Simulation summary

Within vdW-DF, SrIrCoB2 [I-4m2] is found to have a computed electronic band gap of 0.00 eV.

Within HSE06, Ca2Sb2O7 [C2/m] is found to have a computed electronic band gap of 4.40 eV. When Ca2Sb2O7 (Imma) is measured, the band gap is 3.6 eV (powder).

Within HSE06, YTlSSe [P$\bar{6}$m2, hexagonal] (remark: without LO-TO splitting) is found to have a highest optical phonon frequency at Γ of 287 1/cm.

BeZn$_{2}$SeS$_{2}$ [P3m1, trigonal] was studied in HSE06, where its lattice constant a equals 6.524 Å, its cell parameter along the b axis equals 3.767 Å, its c equals 9.314 Å, its ρ equals 4.104 g cm⁻³, its mean nearest-neighbour distance equals 2.277 Å and its average distance between S and its 4 nearest neighbours equals 2.304 Å.

Within PBEsol, Zn$_{6}$PbS$_{6}$Se [R3m, rhombohedral] is found to have a formation energy from the elements of -0.70 eV atom⁻¹.

Within r2SCAN, Ba$_{2}$Al$_{2}$O$_{5}$ [C2/m, monoclinic] is found to have an atomic volume of 14.1 Å3/atom.

Within LDA, Lu$_{2}$Ir$_{3}$Ga [R$\bar{3}$m, rhombohedral] (remark: doubtful: it includes the strain energy of another functional's geometry) is found to have a formation energy from the elements of -0.86 eV atom⁻¹.

Within PBEsol, Cd$_{3}$Pt$_{4}$Zn [I4/mmm, tetragonal] is found to have a N(E) within ~0.2 eV of E$_{F}$ of 0.253 states/eV per atom, a G$_{Hill}$ of 57.26 GPa, a Young's modulus (Voigt–Reuss–Hill average) of 155.0 GPa, an elastic stiffness constant C$_{11}$ of 227.6 GPa, an elastic stiffness constant C$_{12}$ of 143.6 GPa and an elastic stiffness constant C$_{13}$ of 154.9 GPa.

Within PET-OMat-S (machine-learned potential), MnFeGa$_{2}$ [Fm$\bar{3}$m, cubic] (on the lattice of MnFeAl2) is found to have a frequency of the lowest Γ-point optical mode (negative values denote imaginary frequencies) of 183.1 1/cm.

BaRh$_{2}$Cd [R$\bar{3}$m, rhombohedral] was studied in PBEsol (remark: doubtful: it relaxed to a cell whose proportions differ from the given one's by over 8%), where its N(E) within ~0.4 eV of E$_{F}$ equals 0.788 states/eV per atom and its largest normal-mode wavenumber at the simulation cell's Brillouin-zone center equals 217.9 1/cm.

B3AsPSb [Cm] was studied in OFR2, where its B$_{3}$As$_{2}$Sb–B$_{3}$P$_{2}$Sb mixing energy (Imm2 endmembers as reference) equals 3.153 meV/atom.

In$_{2}$SnCl$_{2}$Br$_{2}$ [C2/m, monoclinic] was studied in LDA (VWN), where its computed minimum direct band gap equals 1.572 eV.

ScY$_{3}$Ga$_{2}$N$_{6}$ [P3m1, trigonal] was studied in BLYP (remark: doubtful: it includes the strain energy of another functional's geometry), where its formation energy from the elements equals -1.12 eV atom⁻¹.

Cr4Mg [I4/m] was studied in vdW-DF3-opt1, where its N(E) within ~0.2 eV of E$_{F}$ equals 0.856 states/eV per atom.

Within r2SCAN, BiO2 [C2/c] (remark: doubtful: two programs disagree under PBEsol) is found to have a mean phonon thermal conductivity κ$_{ph}$ at a temperature of 300 K of 4.939 W/mK and an average lattice thermal conductivity of the isotopically pure crystal at 300 K of 4.941 W/mK.

Within SOGGA, FeGa$_{2}$ [Fddd, orthorhombic] is found to have an atomic volume of 12.6 Å3/atom.